## otherwise H-terminated Si(001)-(2×1), reaction Ge2H5* + H* → GeH2* + GeH4(g) (elimination from an adsorbed fragment; the group's GeH3 leaves with the other site's H, and its Ge atom bonds to that site) at the two atoms of one dimer (Ge-Ge2H5 and Ge-H), 2.36 nm² cell
transition-state theory on r²SCAN+rVV10 results
remark: not checked against measurements
common logarithm of the barrier-crossing rate coefficient in s⁻¹ at 400 °C: -2.9
common logarithm of the barrier-crossing rate coefficient in s⁻¹ at 600 °C: 1.1
common logarithm of the barrier-crossing rate coefficient in s⁻¹ at 800 °C: 3.6
common logarithm of the barrier-crossing rate coefficient in s⁻¹ at 1000 °C: 5.4

## β-Si3N4(0001) slab capped with 6.0 NH2/nm² and 6.0 NH/nm², etch step (*N)Si(OH)3 + H2O(g) + H2O(g) → *NH + H2O(g) + Si(OH)4(g) (H2O breaking the last Si-N back bond, with a second H2O as the proton's relay; once the site has reacted with 2 H2O), 1.50 nm² cell
transition-state theory on HSE06-D3(BJ)//r²SCAN+rVV10 with a ωB97M-V cluster correction results
remark: r2SCAN+rVV10 missed its lab check on barriers
log₁₀ of the surface reaction rate constant k (s⁻¹) from the adsorbed state at 25 °C: -19.0
log₁₀ of the surface reaction rate constant k (s⁻¹) from the adsorbed state at 250 °C: -5.4
log₁₀ of the surface reaction rate constant k (s⁻¹) from the adsorbed state at 600 °C: 1.9

## Si(110) with H termination away from the reaction site, reaction Si2H6(g) → SiH3* + SiH3* (dissociative adsorption) at two top atoms that face each other across a trough (bare Si and bare Si), 1.25 nm² cell
transition-state theory on HSE06-D3(BJ)//r²SCAN+rVV10 results
remark: r2SCAN+rVV10 missed its lab check on barriers; a barrierless path may exist
log10 k (s⁻¹) for barrier crossing from the adsorbed state, 800 °C: 9.3
log10 k (s⁻¹) for barrier crossing from the adsorbed state, 1000 °C: 9.6

## silanol-terminated alpha-quartz SiO2 (0001) surface, 9.7 OH nm⁻², all geminal, etch step (*O)SiF3 + HF(g) + NH3(g) → *OH + NH3(g) + SiF4(g) (HF breaking the last Si-O back bond, with NH3 as the proton's relay; once the site has reacted with 1 HF), 1.44 nm² cell
transition-state theory on rev-vdW-DF2//r²SCAN+rVV10 results
remark: r2SCAN+rVV10 missed its lab check on barriers; a barrierless path may exist; a lower path may exist
lg(k/s⁻¹) at 25 °C, reactant state an intermediate: -8.3
lg(k/s⁻¹) at 250 °C, reactant state an intermediate: 1.3
lg(k/s⁻¹) at 600 °C, reactant state an intermediate: 6.5

## otherwise unpassivated AlN(10-10) surface, reaction NH2* + H* → NH* + H2(g) (elimination from an adsorbed fragment; the group's H leaves with the other site's H) at two bonded surface atoms (Al-NH2 and N-H), 1.23 nm² cell
transition-state theory on RPBE//r²SCAN+rVV10 results
remark: not checked against measurements; a structure isn't fully relaxed; the surface rearranged as it relaxed
log10 k (s⁻¹) for barrier crossing from the initial state of the path, 1100 °C: -4.8
log10 k (s⁻¹) for barrier crossing from the initial state of the path, 1350 °C: -1.9
log10 k (s⁻¹) for barrier crossing from the initial state of the path, 1600 °C: 0.3

## hydroxyl-covered α-Al2O3(0001) surface bearing 15.3 bridging OH groups nm⁻², reaction O-AlMeCl* + O3 → O-AlCl(CH2-OOOH)* (oxidant's insertion; following O-H* + AlMe2Cl → O-AlMeCl* + CH4; the grafted Al is bonded to one O and two OH of the surface), 1.37 nm² cell
transition-state theory on rev-vdW-DF2//r²SCAN+rVV10 results
remark: not checked against measurements; a barrierless path may exist; one determinant describes ozone poorly
log10 k (s⁻¹) for barrier crossing from the adsorbed state, 300 °C: 8.8
log10 k (s⁻¹) for barrier crossing from the adsorbed state, 400 °C: 9.4